Calculated properties

[rev-vdW-DF2//r2SCAN+rVV10] mono-H-terminated Si(100)-(2×1) (one H bonded to each dimer atom), etch step (*Si)2(*SiH)SiH + HF(g) + H2O(g) → (*Si)2(*SiH)SiF + H2(g) + H2O(g) (HF replacing H, with H2O as the proton's relay), 1.18 nm² cell (remark: r2SCAN+rVV10 missed its lab check on barriers): reaction barrier with respect to the adsorbed reactant = 1.03 eV, ΔE_TS (relative to the separated reactants) = 0.37 eV, reverse barrier from the adsorbed products = 1.72 eV, overall barrier including desorption (largest rise from any state to a later one) = 1.03 eV
[rev-vdW-DF2//r2SCAN+rVV10] β-Si3N4(0001) terminated with 6.0 NH2 and 6.0 NH groups per nm², reaction N-SiH2Cl* + N2H4 → N-SiH2(NHNH2)* + HCl (co-reactant's ligand exchange; following N-H* + SiH2Cl2 → N-SiH2Cl* + HCl; the grafted Si is bonded to one NH of the surface), 1.50 nm² cell (remark: r2SCAN+rVV10 missed its lab check on barriers): activation energy with respect to the adsorbed reactant = 0.45 eV, energy of the transition state above the separated reactants = 0.08 eV
[PBE0-D3(BJ) on r2SCAN+rVV10 geometries] glassy Al2SiO5, reaction Si-O + HF → Si-F + H-O of one molecule with one Si-O bond, at one 1.7 Å bond picked as typical, with the attacked Si bonded to 4 O, and the leaving O to 2 Si and 1 Al at angles of 92° and 139° to the bond (remark: barely checked against measurements; a learned potential made the glass; other bonds change too; probably about 0.2 eV too low, to judge by coupled cluster on molecules; the search is unsure in glasses with a metal; includes the molecule's move from another atom, where it may react more easily): E_TS − E(lowest state of the molecule beside the bond) = 1.38 eV
[r2SCAN+rVV10] NH2-functionalized α-cristobalite SiO2(101) (4.9 groups nm⁻²), reaction BuSH → SBu* + H* (by S-H scission, opening one of the surface's Si-O bonds; BuSH = butanethiol), 1.63 nm² cell (remark: this method missed its lab check on barriers; the slab has a lower form; the surface is metastable, as it has a lower form): energy barrier with respect to the adsorbed state = 1.93 eV, saddle-point energy relative to the isolated reactants = 1.27 eV
[rev-vdW-DF2//r2SCAN+rVV10] bare Pt(111), reaction Ru(chd)(CO)3 → C9H7O3Ru* + H* (by C-H scission; Ru(chd)(CO)3 = tricarbonyl(1,3-cyclohexadiene)ruthenium), 1.07 nm² cell (remark: r2SCAN+rVV10 missed its lab check on barriers; its electronic state is in doubt; the adsorbed molecule has a nearly broken bond): energy barrier with respect to the adsorbed state = 0.62 eV
[HSE06-D3(BJ)//r2SCAN+rVV10] dimerized Si0.5Ge0.5(100)-(2×1) with all dimer atoms singly capped by hydrogen, etch step (*GeH)(*Si)2SiH + HCl(g) → (*GeH)(*Si)SiHCl + *SiH (HCl breaking the Si-Si back bond), at the Si that starts bonded to H at 1.49, Si at 2.35, Si at 2.36 and Ge at 2.46 Å, whose 2.36 Å bond breaks, 1.22 nm² cell (remark: r2SCAN+rVV10 missed its lab check on barriers; a lower path may exist; one random arrangement of the alloy): reaction barrier measured from the adsorbed initial state = 1.46 eV, ΔE_TS vs. isolated reactants = 1.23 eV, reverse activation energy = 1.52 eV, ΔE‡_overall (maximum of E_j − E_i with state j after state i) = 1.46 eV
[rev-vdW-DF2//r2SCAN+rVV10] bare (110) face of tungsten, reaction HfCpCl3 → C5H4Cl3Hf* + H* (by C-H scission; HfCpCl3 = trichloro(cyclopentadienyl)hafnium), 1.13 nm² cell (remark: r2SCAN+rVV10 missed its lab check on barriers; a lower path may exist; the adsorbed molecule has a nearly broken bond): energy barrier with respect to the adsorbed state = 0.41 eV
[rev-vdW-DF2//r2SCAN+rVV10] clean TiN(100) surface, reaction Hf(NMe2)4 → Hf(NMe2)3* + NMe2* (Hf(NMe2)4 = tetrakis(dimethylamido)hafnium), 1.16 nm² cell (remark: r2SCAN+rVV10 missed its lab check on barriers; crowded by its periodic images): energy barrier with respect to the adsorbed state = 1.23 eV, saddle-point energy relative to the isolated reactants = -1.29 eV
[rev-vdW-DF2 on r2SCAN+rVV10 geometries] amorphous SiBCN with 8% H (modelled as Si28B24N54C8H10), reaction Si-C + HF → Si-F + H-C of one molecule with one Si-C bond, at the bond with the lowest transition state found (remark: barely checked against measurements; the glass is a bond-switching model; this glass's gap and easiest reactions may be those of defects; probably about 0.2 eV too low, to judge by coupled cluster on molecules; the molecule may have easier ways to react; the attacked bond doesn't fully break): E_TS − E(lowest state of the molecule beside the bond) = 0.13 eV
[optB88-vdW//r2SCAN+rVV10] bare (111) face of copper, reaction C11H19O2* + H2O → Hthd + OH* at a full inhibitor layer of 2,2,6,6-tetramethyl-3,5-heptanedione (enol) (bound by Hthd → C11H19O2* + ½ H2; 1.3 per nm²), 1.48 nm² cell (remark: r2SCAN+rVV10 missed its lab check on layers' densities and losses; includes a rearrangement of the surface): energy barrier with respect to the adsorbed state = 0.40 eV
[RPBE//r2SCAN+rVV10] bare (110) face of molybdenum, reaction C6H17N2Si* + H2O → SiMe2(NMe2)2 + OH* at a full inhibitor layer of bis(dimethylamino)dimethylsilane (bound by SiMe2(NMe2)2 → SiC6H17N2* + ½ H2; 2.0 per nm²), 1.54 nm² cell (remark: r2SCAN+rVV10 missed its lab check on layers' densities and losses; includes a rearrangement of the surface): energy barrier with respect to the adsorbed state = 0.48 eV
[r2SCAN+rVV10] AlN(0001) 2×2 (N adatoms, H-covered), reaction Ga(CH3)3(g) + H* → Ga(CH3)2* + CH4(g) (exchange with a surface group; the molecule's C atom bonds to the surface group's H atom, and the rest of the molecule stays on the surface) at a surface N adatom, 1.00 nm² cell (remark: not checked against measurements; a higher saddle may lie on the way): activation energy with respect to the adsorbed reactant = 1.53 eV, energy of the transition state above the separated reactants = 0.48 eV, reverse barrier from the adsorbed products = 1.68 eV
[r2SCAN+rVV10] Ge(110) surface with each topmost Ge atom bonded to one H atom, etch step (*Ge)(*GeH)2GeH + HBr(g) → (*Ge)(*GeH)2GeBr + H2(g) (HBr replacing H), 1.36 nm² cell (remark: this method missed its lab check on barriers): reaction barrier measured from the adsorbed initial state = 1.13 eV, ΔE_TS vs. isolated reactants = 0.97 eV, reverse barrier from the adsorbed products = 1.27 eV
[rev-vdW-DF2//r2SCAN+rVV10] amorphous Si2N2O with 1.7 NH2, 3.4 OH and 3.4 NH per nm², reaction N-H* + Si3H8 → N-SiH(SiH3)2* + H2, 1.18 nm² cell (remark: r2SCAN+rVV10 missed its lab check on barriers; its edge-sharing tetrahedra may be unusually reactive; one patch of a glass that a learned potential made; the slab has a lower form): energy barrier with respect to the adsorbed state = 1.59 eV, saddle-point energy relative to the isolated reactants = 1.07 eV
[rev-vdW-DF2//r2SCAN+rVV10] amorphous InGaZnO4 with 6.9 OH per 100 Å² of surface, reaction C4H9S* → C4H8 + S* + H* at a full inhibitor layer of butanethiol (bound by BuSH + OH* → C4H9S* + H2O; 5.2 per nm²), 1.16 nm² cell (remark: r2SCAN+rVV10 missed its lab check on layers' densities and losses; one patch of a glass that a learned potential made; other bonds change too; the slab has a lower form): activation barrier = 1.92 eV, ΔE_rxn (adsorbed products) = 0.34 eV, reaction energy to the separated products = 0.64 eV, product desorption energy = 0.30 eV
[rev-vdW-DF2//r2SCAN+rVV10] Al0.25Ga0.75N(0001) surface with spectator H adatoms away from the reaction site, reaction NH2* + H* → NH3(g) (recombinative desorption) at two neighbouring top atoms (Ga-NH2 and Ga-H), H on three top atoms in four, 1.04 nm² cell (remark: r2SCAN+rVV10 missed its lab check on barriers; one random arrangement of the alloy; the surface rearranged as it relaxed): activation energy = 1.42 eV, reverse barrier from the adsorbed products = 0.53 eV, overall energy barrier including desorption (largest rise from any state to a later one) = 2.69 eV